We ran r2SCAN+rVV10 on yttrium(III) phosphide (space group P-6m2) and found that its total magnetic moment per atom is 0.00 μ_B/atom.

When Cu3InO6 (space group P2/m) is calculated with r2SCAN, the total magnetic moment per atom is 0.00 μ_B/atom.

We ran r2SCAN on Nb4Mn3Ge (space group Im-3m) (no spin) and found that its ΔE_f is 0.12 eV per atom.

We ran r2SCAN on SrMo5O8 (space group P2_1/c) and found that its total magnetic moment per atom is 0.00 μ_B/atom.